First-principles data

According to transition-state theory on CCSD(T)//PBE0-D3(BJ), the gas-phase reaction InH2(NiPr2) → InH3 + iPrN=CMe2 (remark: not checked against measurements) has a log10 of the high-pressure-limit unimolecular rate constant k∞ in s⁻¹ at 200 °C of -0.8, a log10 of the high-pressure-limit unimolecular rate constant k∞ in s⁻¹ at 300 °C of 1.7 and a log10 of the high-pressure-limit unimolecular rate constant k∞ in s⁻¹ at 400 °C of 3.4.
At the transition-state theory on CCSD(T)//PBE0-D3(BJ) level, the gas-phase reaction Se(nPr)2 → SeH(nPr) + propene (remark: not checked against measurements) shows a log10 of the high-pressure-limit unimolecular rate constant k∞ in s⁻¹ at 200 °C of -16.8, a log10 of the high-pressure-limit unimolecular rate constant k∞ in s⁻¹ at 300 °C of -11.4 and a log10 of the high-pressure-limit unimolecular rate constant k∞ in s⁻¹ at 400 °C of -7.6.
According to transition-state theory on ωB97M-V//PBE0-D3(BJ), the gas-phase reaction IrHF4 → IrF3 + HF (remark: not checked against measurements; spin-orbit coupling is treated only roughly; a ground state's spin is unsure) has a log10 of the high-pressure-limit unimolecular rate constant k∞ in s⁻¹ at 200 °C of 6.3, a log10 of the high-pressure-limit unimolecular rate constant k∞ in s⁻¹ at 300 °C of 7.6 and a log10 of the high-pressure-limit unimolecular rate constant k∞ in s⁻¹ at 400 °C of 8.5.
According to transition-state theory on ωB97M(2)//PBE0-D3(BJ), the gas-phase reaction Mo(NEt2)4 → Mo(NHEt)(NEt2)3 + C2H4 (remark: not checked against measurements) has a log10 of the high-pressure-limit unimolecular rate constant k∞ in s⁻¹ at 200 °C of -17.2, a log10 of the high-pressure-limit unimolecular rate constant k∞ in s⁻¹ at 300 °C of -11.8 and a log10 of the high-pressure-limit unimolecular rate constant k∞ in s⁻¹ at 400 °C of -7.9.
At the transition-state theory on PBE0-D3(BJ) level, the gas-phase reaction InH2(NHMe) → InH3 + HN=CH2 (remark: not checked against measurements) shows a log10 of the high-pressure-limit unimolecular rate constant k∞ in s⁻¹ at 200 °C of -2.9, a log10 of the high-pressure-limit unimolecular rate constant k∞ in s⁻¹ at 300 °C of -0.1 and a log10 of the high-pressure-limit unimolecular rate constant k∞ in s⁻¹ at 400 °C of 1.8.
According to transition-state theory on ωB97M(2)//PBE0-D3(BJ), the gas-phase reaction Zr(iBu)(NMe2)3 → ZrH(NMe2)3 + Me2C=CH2 (remark: not checked against measurements) has a log10 of the high-pressure-limit unimolecular rate constant k∞ in s⁻¹ at 200 °C of -0.8, a log10 of the high-pressure-limit unimolecular rate constant k∞ in s⁻¹ at 300 °C of 1.6 and a log10 of the high-pressure-limit unimolecular rate constant k∞ in s⁻¹ at 400 °C of 3.3.
At the transition-state theory on ωB97M-V//PBE0-D3(BJ) level, the gas-phase reaction SbH2(OH) → SbH + H2O (remark: not checked against measurements; the products need a change of spin) shows a log10 of the high-pressure-limit unimolecular rate constant k∞ in s⁻¹ at 200 °C of -9.5, a log10 of the high-pressure-limit unimolecular rate constant k∞ in s⁻¹ at 300 °C of -5.5 and a log10 of the high-pressure-limit unimolecular rate constant k∞ in s⁻¹ at 400 °C of -2.6.
At the transition-state theory on PBE0-D3(BJ) level, the gas-phase reaction AsH2(OiPr) → AsH3 + Me2CO (remark: not checked against measurements) shows a log10 of the high-pressure-limit unimolecular rate constant k∞ in s⁻¹ at 200 °C of -15.4, a log10 of the high-pressure-limit unimolecular rate constant k∞ in s⁻¹ at 300 °C of -10.4 and a log10 of the high-pressure-limit unimolecular rate constant k∞ in s⁻¹ at 400 °C of -6.9.